| Crystal | System | Method | Remark | Result |
|---|---|---|---|---|
| thermal ALD of NiSi on Ni/Si-terminated NiSi(010) (axes b < a < c) from NiCp(NO), then SiH3CH3 | doses: 10 Pa for 2 s then 100 Pa for 10 s, with 5 s purges | a mean-field microkinetic model on rev-vdW-DF2 (worse than guessing on published processes) | this model missed its lab check; growth from the precursor alone may be false; the model has no sink for the precursor's carbon, so any that stays limits growth; no growth of NiSi, with solid C favoured; that may be false, as this functional puts deposition too far uphill | net Ni GPC at 100 °C 0.00 atoms/nm²; net Si GPC at 100 °C 0.00 atoms/nm² |
| Ni deposited on Ni(111) by thermal ALD, precursor Ni(dmap)2, co-reactant Si2H6 | doses: 10 Pa for 2 s then 100 Pa for 10 s, with 5 s purges, dmap: 1-dimethylamino-2-propoxide | a mean-field microkinetic model on RPBE//rev-vdW-DF2 (worse than guessing on published processes) | this model missed its lab check; the model has no sink for the precursor's carbon, so any that stays limits growth; no growth of Ni, with solid Ni2Si favoured; that may be false, as this functional puts deposition too far uphill | net Ni GPC at 100 °C 0.00 atoms/nm²; net Ni GPC at 200 °C 0.00 atoms/nm² |